transition-state theory on r2SCAN+rVV10 gives the reaction N-H* + Ru(EtCp)2 → N-Ru(EtCp)* + EtCpH (Ru(EtCp)2 = bis(ethylcyclopentadienyl)ruthenium) at a full inhibitor layer of dichlorodimethylsilane (bound by SiMe2Cl2 + H* → SiC2H6Cl* + HCl; 2.6 per nm²) on amorphous Si3N4 with 4.3 NH2 and 4.3 NH per nm² (1.16 nm² cell, gas at 10 Pa) (remark: not checked against measurements; a higher saddle may lie on the way; an unconfirmed saddle; its edge-sharing tetrahedra may be unusually reactive; one patch of a glass that a learned potential made; the slab has a lower form; with estimated vibrations) a Arrhenius activation energy of the reaction from the adsorbed state (250 °C) of 4.08 eV, a log10 of the prefactor of the reaction from the adsorbed state in s⁻¹ (250 °C) of 12.9, a log10 of the rate constant of the reaction from the adsorbed state in s⁻¹ (250 °C) of -26.4, a log10 of the reverse rate constant in s⁻¹ (250 °C) of 11.1 and a log10 of the reaction probability per collision (250 °C) of -37.9.
transition-state theory on rev-vdW-DF2//r2SCAN+rVV10 predicts that the reaction Mo(PhEt)2 → C16H19Mo* + H* (by C-H scission; Mo(PhEt)2 = bis(ethylbenzene)molybdenum) at a full inhibitor layer of ethanol (bound by EtOH → C2H5O* + ½ H2; 5.9 per nm²) on bare Mo(110) slab (A = 1.54 nm², P = 10 Pa) (remark: not checked against measurements; an unconfirmed saddle; with estimated vibrations) has a Arrhenius activation energy of the reaction from the adsorbed state (250 °C) of 0.99 eV, a log10 of the rate constant of the reaction from the adsorbed state in s⁻¹ (250 °C) of 2.9, a log10 of the reverse rate constant in s⁻¹ (250 °C) of 3.9 and a log10 of the reaction probability per collision (250 °C) of -12.5.
transition-state theory on HSE06-D3(BJ)//r2SCAN+rVV10 gives the reaction Hf(NMe2)4 → HfC8H24N4(H)* (in which the surface's O-H bond parts, with what it took from the surface in brackets; Hf(NMe2)4 = tetrakis(dimethylamido)hafnium) at a full inhibitor layer of methoxytrimethylsilane (bound by SiMe3(OMe) + H* → SiC3H9* + CH4O; 2.5 per nm²) on amorphous HfO₂ with 6.7 OH per 100 Å² of surface (A = 1.19 nm², P = 10 Pa) (remark: not checked against measurements; an unconfirmed saddle; one patch of a glass that a learned potential made; with estimated vibrations) a Arrhenius activation energy of the reaction from the adsorbed state (250 °C) of 0.35 eV, a log10 of the rate constant of the reaction from the adsorbed state in s⁻¹ (250 °C) of 7.8 and a log10 of the forward rate per site in s⁻¹, ignoring the reverse reaction (250 °C) of -1.6.
transition-state theory on optB88-vdW//r2SCAN+rVV10 predicts that the reaction O-H* + Hf(NMe2)4 → O-Hf(NMe2)3* + HNMe2 (Hf(NMe2)4 = tetrakis(dimethylamido)hafnium) at a full inhibitor layer of 3-hexyne (bound by hexyne + H* → C6H11*; 2.7 per nm²) on amorphous TiO2 with 4.1 OH per nm² (1.46 nm² cell, gas at 10 Pa) (remark: not checked against measurements; an unconfirmed saddle; one patch of a glass that a learned potential made; with estimated vibrations) has a Arrhenius activation energy of the reaction from the adsorbed state (250 °C) of 0.94 eV, a log10 of the rate constant of the reaction from the adsorbed state in s⁻¹ (250 °C) of -0.4 and a log10 of the reaction probability per collision (250 °C) of -11.5.
transition-state theory on rev-vdW-DF2//r2SCAN+rVV10 predicts that the reaction O-H* + MoCp2H2 → O-MoH2(C5H5)* + CpH (MoCp2H2 = bis(cyclopentadienyl)dihydridomolybdenum) on methylated a-SiO₂ (SiOCH model) with 2.8 Si-CH₃ and 1.4 OH per nm² (A = 1.45 nm², P = 10 Pa) (remark: this method missed its lab check on sticking probabilities; one patch of a glass that a learned potential made; the slab may have a lower form) has a Arrhenius activation energy of the reaction from the adsorbed state (250 °C) of 1.66 eV, a log10 of the rate constant of the reaction from the adsorbed state in s⁻¹ (250 °C) of -4.4, a log10 of the reverse rate constant in s⁻¹ (250 °C) of 3.1 and a log10 of the reaction probability per collision (250 °C) of -15.1.
transition-state theory on r2SCAN+rVV10 predicts that the reaction C6H6 → C6H5* + H* (by C-H scission) on bare Ru(0001) (1.01 nm² cell, gas at 10 Pa) (remark: this method missed its lab check on sticking probabilities) has a Arrhenius activation energy of the reaction from the adsorbed state (250 °C) of 0.75 eV, a log10 of the prefactor of the reaction from the adsorbed state in s⁻¹ (250 °C) of 13.0, a log10 of the rate constant of the reaction from the adsorbed state in s⁻¹ (250 °C) of 5.8, a log10 of the reverse rate constant in s⁻¹ (250 °C) of 8.0 and a log10 of the reaction probability per collision (250 °C) of 0.0.
transition-state theory on rev-vdW-DF2//r2SCAN+rVV10 predicts that the reaction MoCl5 → MoCl4* + Cl* on bare W(110) (1.13 nm² cell, gas at 10 Pa) (remark: this method missed its lab check on sticking probabilities; a lower, reacted state exists; its electronic state is in doubt) has a Arrhenius activation energy of the reaction from the adsorbed state (250 °C) of 0.05 eV, a log10 of the rate constant of the reaction from the adsorbed state in s⁻¹ (250 °C) of 12.0, a log10 of the reverse rate constant in s⁻¹ (250 °C) of 10.8 and a log10 of the forward rate per site in s⁻¹, ignoring the reverse reaction (250 °C) of 4.1.
transition-state theory on r2SCAN+rVV10 predicts that the reaction N-H* + Hf(MeCp)2Me2 → N-Hf(MeCp)2Me* + CH4 (with that N pulled off the surface in the product's settled form, so that the unit has no bond to the surface; Hf(MeCp)2Me2 = dimethylbis(methylcyclopentadienyl)hafnium) on AlN(0001) with every outermost Al atom capped, 75% by NH₂ and 25% by NH₃ (A = 1.00 nm², P = 10 Pa) (remark: this method missed its lab check on sticking probabilities; the polar slab has an unscreened field; the saddle covers only part of the step) has a Arrhenius activation energy of the reaction from the adsorbed state (250 °C) of 2.08 eV, a log10 of the prefactor of the reaction from the adsorbed state in s⁻¹ (250 °C) of 11.5, a log10 of the rate constant of the reaction from the adsorbed state in s⁻¹ (250 °C) of -8.5 and a log10 of the reaction probability per collision (250 °C) of -19.9.
transition-state theory on rev-vdW-DF2//r2SCAN+rVV10 gives the reaction [C6H5N]H* + MoCp2H2 → [C6H5N]MoH(C5H5)2* + H2 (MoCp2H2 = bis(cyclopentadienyl)dihydridomolybdenum) at a full inhibitor layer of aniline (bound by aniline + OH* → C6H6N* + H2O; 4.5 per nm²) on amorphous Al₂O₃ with 7.2 OH per 100 Å² of surface (A = 1.11 nm², P = 10 Pa) (remark: not checked against measurements; from a constrained structure, not a true saddle; one patch of a glass that a learned potential made; the slab has a lower form; with estimated vibrations) a Arrhenius activation energy of the reaction from the adsorbed state (250 °C) of 6.30 eV, a log10 of the rate constant of the reaction from the adsorbed state in s⁻¹ (250 °C) of -48.4 and a log10 of the reaction probability per collision (250 °C) of -62.4.
transition-state theory on HSE06-D3(BJ)//r2SCAN+rVV10 predicts that the reaction Si-H* + SiHCl3 → Si-Cl* + SiH2Cl2 on Si(100) (2×1) reconstructed surface with every dimer atom capped by one H (A = 1.18 nm², P = 10 Pa) (remark: r2SCAN+rVV10 missed its lab check on sticking probabilities) has a Arrhenius activation energy of the reaction from the adsorbed state (250 °C) of 1.55 eV, a log10 of the rate constant of the reaction from the adsorbed state in s⁻¹ (250 °C) of -2.5, a log10 of the reverse rate constant in s⁻¹ (250 °C) of -2.1 and a log10 of the reaction probability per collision (250 °C) of -15.1.
transition-state theory on rev-vdW-DF2//r2SCAN+rVV10 gives the reaction Hf(NMe2)4 → C8H23HfN4* + H* (by C-H scission; Hf(NMe2)4 = tetrakis(dimethylamido)hafnium) on bare (110) face of NiAl (A = 0.92 nm², P = 10 Pa) (remark: this method missed its lab check on sticking probabilities; crowded by its periodic images; with estimated vibrations) a Arrhenius activation energy of the reaction from the adsorbed state (250 °C) of 0.86 eV, a log10 of the rate constant of the reaction from the adsorbed state in s⁻¹ (250 °C) of 4.8, a log10 of the reverse rate constant in s⁻¹ (250 °C) of 7.7 and a log10 of the reaction probability per collision (250 °C) of -0.1.
transition-state theory on optB88-vdW//r2SCAN+rVV10 gives the reaction [C4H10O3P]* + Ru(tmm)(CO)3 → [C4H10O3P]Ru(tmm)(CO)2* + CO (Ru(tmm)(CO)3 = tricarbonyl(trimethylenemethane)ruthenium) at a full inhibitor layer of butylphosphonic acid (bound by BuPO3H2 → PC4H10O3* + ½ H2; 5.4 per nm²), less one molecule per cell, on bare Cu(111) (1.48 nm² cell, gas at 10 Pa) (remark: not checked against measurements; from a constrained structure, not a true saddle; the products lie above the transition state; the reference layer relaxed to a lower form; the top may be a constrained point on the way into the layer; with estimated vibrations) a Arrhenius activation energy of the reaction from the adsorbed state (250 °C) of 3.09 eV, a log10 of the rate constant of the reaction from the adsorbed state in s⁻¹ (250 °C) of -17.7 and a log10 of the reaction probability per collision (250 °C) of -34.1.
transition-state theory on optB88-vdW//r2SCAN+rVV10 gives the reaction O-H* + HfCpCl3 → O-Hf(C5H5)Cl2* + HCl (HfCpCl3 = trichloro(cyclopentadienyl)hafnium) on Mo native oxide, modeled as a-MoO₃ with 4.1 OH/nm² (A = 1.46 nm², P = 10 Pa) (remark: r2SCAN+rVV10 missed its lab check on sticking probabilities; one patch of a glass that a learned potential made) a Arrhenius activation energy of the reaction from the adsorbed state (250 °C) of 0.51 eV, a log10 of the rate constant of the reaction from the adsorbed state in s⁻¹ (250 °C) of 7.5, a log10 of the reverse rate constant in s⁻¹ (250 °C) of 12.0 and a log10 of the reaction probability per collision (250 °C) of -1.6.
transition-state theory on r2SCAN+rVV10 gives the reaction RuCp2 → C10H9Ru* + H* (by C-H scission, on the surface's metal atoms; RuCp2 = bis(cyclopentadienyl)ruthenium) at a full inhibitor layer of butanethiol (bound by BuSH → C4H9S* + ½ H2; 5.6 per nm²) on bare (100) face of TiN (A = 1.78 nm², P = 10 Pa) (remark: not checked against measurements; from a constrained structure, not a true saddle; the inhibitors move aside, over an unknown barrier; the reference layer relaxed to a lower form; with estimated vibrations) a Arrhenius activation energy of the reaction from the adsorbed state (250 °C) of 5.83 eV, a log10 of the prefactor of the reaction from the adsorbed state in s⁻¹ (250 °C) of 12.8, a log10 of the rate constant of the reaction from the adsorbed state in s⁻¹ (250 °C) of -43.4 and a log10 of the reaction probability per collision (250 °C) of -56.3.
transition-state theory on r2SCAN+rVV10 gives the reaction O-H* + Ru(EtCp)2 → O-Ru(EtCp)* + EtCpH (Ru(EtCp)2 = bis(ethylcyclopentadienyl)ruthenium) at a full inhibitor layer of aniline (bound by aniline + OH* → C6H6N* + H2O; 3.9 per nm²), less one molecule per cell, on amorphous Ta2O5 with 4.7 OH per nm² (1.27 nm² cell, gas at 10 Pa) (remark: not checked against measurements; crowded by its periodic images; from a constrained structure, not a true saddle; one patch of a glass that a learned potential made; the slab has a lower form; with estimated vibrations) a Arrhenius activation energy of the reaction from the adsorbed state (250 °C) of 1.08 eV, a log10 of the prefactor of the reaction from the adsorbed state in s⁻¹ (250 °C) of 12.0, a log10 of the rate constant of the reaction from the adsorbed state in s⁻¹ (250 °C) of 1.6 and a log10 of the forward rate per site in s⁻¹, ignoring the reverse reaction (250 °C) of -6.3.